First-principles data

* gallium(III) antimonide-I, substitutional Zn impurity at the Ga site, net charge -1 per defect, number density 1 x 10^20/cm^3, scattering by free charge carriers excluded: r2SCAN + T-matrix and Boltzmann transport (remark: this method missed its lab check on dopants that give free carriers; the defect's scattering is probably a little low) lattice thermal conductivity κL at room temperature for a boundary mean free path of 20 nm 4.36 W/mK, lattice thermal conductivity κL at room temperature for a boundary mean free path of 100 nm 10.2 W/mK, lattice thermal conductivity κL at room temperature for a boundary mean free path of 1000 nm 21.3 W/mK
* corundum (aluminium oxide), substitutional Ir impurity at the Al site, defect charge q = 0, n_def = 1 × 10^20 cm^-3, orientation-averaged: HSE06 (partly with r2SCAN force constants) + T-matrix and Boltzmann transport (remark: the same calculation in r2SCAN missed its lab check) lattice thermal conductivity κL at room temperature for a boundary mean free path of 20 nm 10.4 W/mK, lattice thermal conductivity κL at room temperature for a boundary mean free path of 100 nm 15.1 W/mK, lattice thermal conductivity κL at room temperature for a boundary mean free path of 1000 nm 20.6 W/mK
* monoclinic gallia, substitutional As impurity at the O site, threefold-coordinated O site with two tetrahedral Ga neighbors, -1 charge state, As displaced off-site, free-carrier scattering neglected, defect concentration 1×10²⁰ cm⁻³, directionally averaged: PBEsol (partly with r2SCAN force constants) + T-matrix and Boltzmann transport (remark: the same calculation in r2SCAN missed its lab check on dopants that give free carriers; the defect's scattering is probably a little low) κL (300 K, defect IFC perturbation only) 13.1 W/mK
* 3C-SiC (F-43m), Cd on Si's site, charge +1, 3 unpaired electrons, no free-carrier scattering, 1e20 defects/cm³: HSE06 (partly with r2SCAN force constants) + T-matrix and Boltzmann transport (remark: the same calculation in r2SCAN missed its lab check on dopants that give free carriers; leaves out scattering by the defect's spin or reorientation; may not be converged in the phonon mesh; from a small supercell, whose images affect the defect strongly) lattice thermal conductivity κL at room temperature in the mass-only approximation for defect scattering 220 W/mK
* diamond cubic Si (Fd-3m), I on Si's site, charge +1, no free-carrier scattering: PBEsol (partly with r2SCAN force constants) + T-matrix and Boltzmann transport (remark: the same calculation in r2SCAN missed its lab check on dopants that give free carriers; rough, as it's largely extrapolated to long waves; rough, as its electronic state depends on the k-points) lattice thermal conductivity (LTC) with 1 × 10^21 defects/cm^3 at room temperature 15.2 W/mK
* wurtzite AlN (P63mc), Zr on Al's site, charge +1, no free-carrier scattering, 1e20 defects/cm³, averaged over directions: PBEsol (partly with r2SCAN force constants) + T-matrix and Boltzmann transport (remark: the same calculation in r2SCAN missed its lab check on dopants that give free carriers; the defect's scattering is probably a little low) κL (300 K, defect IFC perturbation only) 200 W/mK
* diamond-cubic germanium, substitutional Ga impurity, net charge -1 per defect, number density 1 x 10^20/cm^3, scattering by free charge carriers excluded: r2SCAN + T-matrix and Boltzmann transport (remark: this method missed its lab check on dopants that give free carriers) lattice thermal conductivity κL at room temperature in the mass-only approximation for defect scattering 60.3 W/mK, κL (300 K, defect IFC perturbation only) 56.7 W/mK
* rhombohedral ZnInGaO4 (IGZO) (No. 160), substitutional P impurity at the In site, ordered structure, +2 charge state, defect concentration 1×10²⁰ cm⁻³, electron-phonon scattering neglected: HSE06 (partly with r2SCAN force constants) + T-matrix and Boltzmann transport (remark: the same calculation in r2SCAN missed its lab check on dopants that give free carriers; the defect's scattering is probably a little low; the real, disordered material conducts heat much less well) lattice thermal conductivity perpendicular to the c axis at room temperature 21.8 W/mK, c-axis lattice thermal conductivity κL at room temperature 16.2 W/mK
* cubic AlSb (aluminium antimonide) (No. 216), substitutional Sn impurity at the Sb site, defect charge -1, carrier-phonon scattering not included: HSE06 (partly with r2SCAN force constants) + T-matrix and Boltzmann transport (remark: the same calculation in r2SCAN missed its lab check on dopants that give free carriers; the defect's scattering is probably a little low; the change in the bonds probably reaches beyond the atoms calculated) κ_lat(300 K) at a defect concentration of 1×10¹⁷ cm⁻³ 68.6 W/mK, κph (T = 300 K, n_def = 1 × 10¹⁸ cm⁻³) 68.4 W/mK, κL at room temperature with 1 × 10¹⁹ defects/cm³ 66.6 W/mK, phonon thermal conductivity at room temperature and a defect density of 1 × 10²⁰ cm⁻³ 56.0 W/mK, lattice thermal conductivity (LTC) with 1 × 10^21 defects/cm^3 at room temperature 33.0 W/mK
* rutile stannic oxide (No. 136), substitutional N impurity at the O site, defects of charge -1 at 1×10²⁰ cm⁻³, no scattering by free electrons or holes, mean over crystal directions: HSE06 (partly with r2SCAN force constants) + T-matrix and Boltzmann transport (remark: the same calculation in r2SCAN missed its lab check on dopants that give free carriers; the defect's scattering is probably a little low) lattice thermal conductivity κL at room temperature for a boundary mean free path of 20 nm 11.8 W/mK, lattice thermal conductivity κL at room temperature for a boundary mean free path of 100 nm 22.6 W/mK, lattice thermal conductivity κL at room temperature for a boundary mean free path of 1000 nm 36.0 W/mK
* cubic BN (boron nitride) (No. 216), substitutional Cu impurity at the B site, net charge -2 per defect, number density 1 x 10^20/cm^3, scattering by free charge carriers excluded: r2SCAN + T-matrix and Boltzmann transport (remark: this method missed its lab check on dopants that give free carriers; the defect's scattering is probably a little low) κL (300 K, defect IFC perturbation only) 452 W/mK
* zinc-blende indium(III) phosphide, H in an interstitial position, defect charge +1, carrier-phonon scattering not included: PBEsol (partly with r2SCAN force constants) + T-matrix and Boltzmann transport (remark: the same calculation in r2SCAN missed its lab check on dopants that give free carriers; the defect's scattering is probably a little low; rough, as an atom is too loosely held to be harmonic) κ_lat(300 K) at a defect concentration of 1×10¹⁷ cm⁻³ 50.6 W/mK, κph (T = 300 K, n_def = 1 × 10¹⁸ cm⁻³) 46.9 W/mK, κL at room temperature with 1 × 10¹⁹ defects/cm³ 33.9 W/mK, phonon thermal conductivity at room temperature and a defect density of 1 × 10²⁰ cm⁻³ 17.0 W/mK, lattice thermal conductivity (LTC) with 1 × 10^21 defects/cm^3 at room temperature 6.23 W/mK
* monoclinic hafnium dioxide, H in an interstitial position, charge state -1, free-carrier scattering neglected, directionally averaged: r2SCAN + T-matrix and Boltzmann transport (remark: this method missed its lab check on dopants that give free carriers; the defect's scattering is probably a little low; the host's anharmonic force constants fit less well than usual) κ_lat(300 K) at a defect concentration of 1×10¹⁷ cm⁻³ 13.0 W/mK, κph (T = 300 K, n_def = 1 × 10¹⁸ cm⁻³) 13.0 W/mK, κL at room temperature with 1 × 10¹⁹ defects/cm³ 12.8 W/mK, phonon thermal conductivity at room temperature and a defect density of 1 × 10²⁰ cm⁻³ 11.5 W/mK, lattice thermal conductivity (LTC) with 1 × 10^21 defects/cm^3 at room temperature 7.13 W/mK
* B1 magnesia, substitutional Zr impurity at the Mg site, defect charge +2, carrier-phonon scattering not included: HSE06 (partly with r2SCAN force constants) + T-matrix and Boltzmann transport (remark: the same calculation in r2SCAN missed its lab check on dopants that give free carriers; the defect's scattering is probably a little low) κ_lat(300 K) at a defect concentration of 1×10¹⁷ cm⁻³ 54.8 W/mK, κph (T = 300 K, n_def = 1 × 10¹⁸ cm⁻³) 54.6 W/mK, κL at room temperature with 1 × 10¹⁹ defects/cm³ 52.3 W/mK, phonon thermal conductivity at room temperature and a defect density of 1 × 10²⁰ cm⁻³ 40.1 W/mK, lattice thermal conductivity (LTC) with 1 × 10^21 defects/cm^3 at room temperature 19.3 W/mK
* cubic indium sesquioxide, substitutional F impurity at the O site, net charge +1 per defect, number density 1 x 10^20/cm^3, scattering by free charge carriers excluded: PBEsol (partly with r2SCAN force constants) + T-matrix and Boltzmann transport (remark: the same calculation in r2SCAN missed its lab check on dopants that give free carriers; the defect's scattering is probably a little low; the change in the bonds probably reaches beyond the atoms calculated) lattice thermal conductivity κL at room temperature for a boundary mean free path of 20 nm 3.53 W/mK, lattice thermal conductivity κL at room temperature for a boundary mean free path of 100 nm 5.92 W/mK, lattice thermal conductivity κL at room temperature for a boundary mean free path of 1000 nm 9.97 W/mK
* cubic C (carbon) (No. 227), substitutional Mo impurity, charge q = 0, 2S = 2, n_def = 1×10²⁰ cm⁻³: r2SCAN + T-matrix and Boltzmann transport (remark: this method missed its lab check; leaves out scattering by the defect's spin or reorientation) lattice thermal conductivity κL at room temperature for a boundary mean free path of 20 nm 60.9 W/mK, lattice thermal conductivity κL at room temperature for a boundary mean free path of 100 nm 159 W/mK, lattice thermal conductivity κL at room temperature for a boundary mean free path of 1000 nm 289 W/mK
* wurtzite GaN (P63mc), Mo on Ga's site, charge +1, 2 unpaired electrons, no free-carrier scattering, 1e20 defects/cm³, averaged over directions: HSE06 (partly with r2SCAN force constants) + T-matrix and Boltzmann transport (remark: the same calculation in r2SCAN missed its lab check on dopants that give free carriers; the defect's scattering is probably a little low; leaves out scattering by the defect's spin or reorientation; from a small supercell, whose images affect the defect strongly) lattice thermal conductivity κL at room temperature for a boundary mean free path of 20 nm 17.7 W/mK, lattice thermal conductivity κL at room temperature for a boundary mean free path of 100 nm 40.9 W/mK, lattice thermal conductivity κL at room temperature for a boundary mean free path of 1000 nm 81.2 W/mK
* zinc-blende Ge0.5Si0.5, substitutional Br impurity at the Ge site, ordered model, q = +1, without phonon-carrier scattering: r2SCAN + T-matrix and Boltzmann transport (remark: this method missed its lab check on dopants that give free carriers; rough, as its electronic state depends on the k-points; the real, disordered material conducts heat much less well; rough, as an atom is too loosely held to be harmonic) κ_lat(300 K) at a defect concentration of 1×10¹⁷ cm⁻³ 125 W/mK, κph (T = 300 K, n_def = 1 × 10¹⁸ cm⁻³) 113 W/mK, κL at room temperature with 1 × 10¹⁹ defects/cm³ 77.5 W/mK, phonon thermal conductivity at room temperature and a defect density of 1 × 10²⁰ cm⁻³ 33.6 W/mK, lattice thermal conductivity (LTC) with 1 × 10^21 defects/cm^3 at room temperature 11.5 W/mK
* β-Si3N4 (P63/m), Be on Si's site, charge -2, no free-carrier scattering, 1e20 defects/cm³, averaged over directions: r2SCAN + T-matrix and Boltzmann transport (remark: this method missed its lab check on dopants that give free carriers; the defect's scattering is probably a little low; the change in the bonds probably reaches beyond the atoms calculated; this method makes the pure crystal's conductivity far too high) κL (300 K, defect IFC perturbation only) 144 W/mK
* zinc-blende indium(III) arsenide, substitutional Sn impurity at the As site, net charge -1 per defect, number density 1 x 10^20/cm^3, scattering by free charge carriers excluded: HSE06 (partly with r2SCAN force constants) + T-matrix and Boltzmann transport (remark: the same calculation in r2SCAN missed its lab check on dopants that give free carriers; the defect's scattering is probably a little low) κL (300 K, defect IFC perturbation only) 21.2 W/mK
* zinc-blende boron monoarsenide, substitutional Ni impurity at the B site, defect charge -1, spin moment 2 μB, phonon-electron scattering not included: PBEsol (partly with r2SCAN force constants) + T-matrix and Boltzmann transport (remark: the same calculation in r2SCAN missed its lab check on dopants that give free carriers; leaves out scattering by the defect's spin or reorientation; rough, as it's largely extrapolated to long waves; from a small supercell, whose images affect the defect strongly; sensitive to a small gap between the defect's levels) lattice thermal conductivity (LTC) with 1 × 10^21 defects/cm^3 at room temperature 17.9 W/mK
* zinc-blende AlP (F-43m), Sb on Al's site, neutral, 1e20 defects/cm³: PBEsol (partly with r2SCAN force constants) + T-matrix and Boltzmann transport (remark: the same calculation in r2SCAN missed its lab check; from a small supercell, whose images affect the defect strongly; the force constants are rough) lattice thermal conductivity κL at room temperature for a boundary mean free path of 20 nm 8.68 W/mK, lattice thermal conductivity κL at room temperature for a boundary mean free path of 100 nm 14.9 W/mK, lattice thermal conductivity κL at room temperature for a boundary mean free path of 1000 nm 19.8 W/mK
* rutile GeO2 (P42/mnm), N on O's site, neutral, 1 unpaired electron, 1e20 defects/cm³, averaged over directions: HSE06 (partly with r2SCAN force constants) + T-matrix and Boltzmann transport (remark: the same calculation in r2SCAN missed its lab check; leaves out scattering by the defect's spin or reorientation) lattice thermal conductivity κL at room temperature for a boundary mean free path of 20 nm 14.9 W/mK, lattice thermal conductivity κL at room temperature for a boundary mean free path of 100 nm 27.1 W/mK, lattice thermal conductivity κL at room temperature for a boundary mean free path of 1000 nm 41.6 W/mK
* zinc-blende gallium(III) arsenide, F in an interstitial position, net charge -1 per defect, number density 1 x 10^20/cm^3, scattering by free charge carriers excluded: HSE06 (partly with r2SCAN force constants) + T-matrix and Boltzmann transport (remark: the same calculation in r2SCAN missed its lab check on dopants that give free carriers; the defect's scattering is probably a little low) κ_lat at room temperature with defect-induced IFC changes alone (defect mass set to zero) 26.0 W/mK